DFT results

Compound & Case & Functional & Remark & Result \\
\hline
OH-terminated amorphous SiO$_2$ (4.1 OH nm⁻²) & etch step (*O)SiF3 + H2O(g) + H2O(g) → *OH + H2O(g) + SiF3(OH)(g) (H2O breaking the last Si-O back bond, with a second H2O as the proton's relay; once the site has reacted with 2 HF), Si site, reactant r(Si-F) = 1.56, 1.57, 1.57 Å and r(Si-O) = 1.60 Å, rupture of the 1.60 Å bond, A$_{cell}$ = 1.45 nm² & rev-vdW-DF2//r²SCAN+rVV10 & not checked against measurements; one patch of a glass that a learned potential made; one site of one small amorphous model; the surface is metastable, as it has a lower form & E(slab with both reactants co-adsorbed) − E(slab) − ΣE(isolated molecules) -1.16 eV; relative energy of the separated products (separated reactants = 0) 0.09 eV; energy of reaction from infinitely separated reactants to surface-bound products prior to desorption -0.78 eV; E(both gaseous products desorbed) − E(both adsorbed) 0.87 eV \\
Ge(100)-(2×1), with one OH and one H on each dimer, and every OH on the same side of the row & etch step (*Ge)2(*GeH)Ge(OH) + HF(g) + H2O(g) → (*Ge)2(*GeH)GeF + H2O(g) + H2O(g) (HF replacing OH, with H2O as the proton's relay), at a site where one Ge atom starts bonded to O at 1.80, Ge at 2.44, Ge at 2.45, Ge at 2.51 Å, 1.28 nm² cell & ωB97M-V//r²SCAN+rVV10 with a CCSD(T) cluster correction & not checked against measurements & initial-state coadsorption energy E$_{coads}$ for both molecules (negative values indicate binding) -1.28 eV; ΔE$_r$ from isolated reactants to desorbed products -0.20 eV; energy change from the separated reactants to the products as adsorbed, desorption not included -1.05 eV; E$_{des}$,total (both gaseous products) 0.86 eV \\
Si(111) with every top Si atom bearing a single H & etch step (*Si)SiH2(OH) + HF(g) + H2O(g) → *SiH + H2O(g) + SiH2F(OH)(g) (HF breaking the last Si-Si back bond, with H2O as the proton's relay), surface area of 1.15 nm² per cell & rev-vdW-DF2//r²SCAN+rVV10 & not checked against measurements & initial-state coadsorption energy E$_{coads}$ for both molecules (negative values indicate binding) -0.90 eV; ΔE$_r$ from isolated reactants to desorbed products -1.18 eV; energy change from the separated reactants to the products as adsorbed, desorption not included -1.55 eV; E$_{des}$,total (both gaseous products) 0.37 eV \\
β-Si$_3$N$_4$(0001) with surface group densities of 6.0 nm⁻² for NH$_2$ and 6.0 nm⁻² for NH & etch step (*N)2(*NH)Si(OH) + HF(g) + H2O(g) → (*N)2(*NH)SiF + H2O(g) + H2O(g) (HF replacing OH, with H2O as the proton's relay), simulation cell of 1.50 nm² & HSE06-D3(BJ)//r²SCAN+rVV10 & not checked against measurements & E(slab with both reactants co-adsorbed) − E(slab) − ΣE(isolated molecules) -1.27 eV; relative energy of the separated products (separated reactants = 0) -0.21 eV; energy of reaction from infinitely separated reactants to surface-bound products prior to desorption -1.18 eV; E(both gaseous products desorbed) − E(both adsorbed) 0.97 eV \\